With r2SCAN+rVV10, we obtain for InMe3 adsorbed on bare monoclinic ZrO2(-111) (coverage 0.75 per nm², intact) a shortest bond from adsorbate C to surface Zr of 2.76 Å, a shortest bond from adsorbate In to surface O of 2.18 Å and a largest change in In-C bond length on adsorption of 0.101 Å.